Computed values

With DFT-r2SCAN, we obtain for the (111) surface of pyrite FeS2 (Pa-3) (ending in 3 S over S) a surface energy γ of 1.8 J m⁻².